Fe5GaGe2 [I4/mmm] by r2SCAN, quasi-harmonic to first order → mean linear thermal expansion coefficient at 300 K from r2SCAN 13.2 ppm/°C, average linear thermal expansion coefficient from 300 to 1000 K calculated with r2SCAN 13.7 ppm/°C, r2SCAN-calculated mean Grüneisen constant at 300 K 1.71, αV BT (300 K, r²SCAN) 5.23 MPa/K
LiSr4CuO4(CO3)2 [I-42m] by r2SCAN+rVV10 → bulk modulus B 91 GPa
Y6Al3O [Cmc2_1] by r2SCAN → G-modulus 29 GPa, E 74 GPa
MnFe3O5 [Cmcm] by r2SCAN+U → enthalpy of formation -1.7 eV atom⁻¹
As2P3Se9 [P2_1/c] by r2SCAN+rVV10 → crystallographic density Dx 4.42 g/cc, formation energy ΔEcp relative to the most competing phases -9 meV/atom, cohesive energy of the solid 3.03 eV atom⁻¹
zirconium germanate [I4_1/amd] by DD-r2SCANH with spin-orbit coupling → bandgap difference (lowest direct − fundamental, DD-r2SCANH) 0.00 eV
Cu5Sn2 [Cmcm] by r2SCAN, for the best-conducting or the mean polarisation → first plasmon energy Ep (best-conducting or mean polarisation) 14.51 eV
Ag2BeGeO4 [Pc] by r2SCAN → crystallographic density Dx 6.29 g/cc, formation energy ΔEcp relative to the most competing phases 25 meV/atom, cohesive energy of the solid 4.54 eV atom⁻¹